{"formula": "In₄PAs₃", "sg": "#160", "xc": "PET-OMat-S+D3(BJ) (machine-learned potential)", "shear modulus (Hill average) [GPa]": 26.58, "Young's modulus (Hill average) [GPa]": 68.76, "elastic constant C11 [GPa]": 97.03, "elastic constant C12 [GPa]": 37.34, "elastic constant C13 [GPa]": 31.57, "elastic constant C33 [GPa]": 104.6}